Computed values

At the HSE06 on r2SCAN geometries level, an O atom (bonded to 1 In and 2 Ga at 1.83 to 2.20 Å) in amorphous InGaZnO4 (defect-free, quenched sample 3) (remark: such values missed their lab check; a learned potential made the glass) shows a quadrupole coupling C_Q of ¹⁷O of 4.96 MHz.